Simulation summary

[r²SCAN+rVV10] hydroxylated SiO2(101) in the α-cristobalite phase with 4.9 single (Q³) silanol sites per nm², reaction aniline → NHPh* + H* (by N-H scission, opening one of the surface's Si-O bonds), 1.63 nm² cell: H–O separation at the saddle point for the bond that forms = 1.16 Å, N–Si separation at the saddle point for the bond that forms = 1.87 Å, N–H separation at the saddle point for the bond that breaks = 1.31 Å, O–Si separation at the saddle point for the bond that breaks = 2.09 Å, lower bound on the imaginary frequency along the reaction coordinate at the transition state = 829 1/cm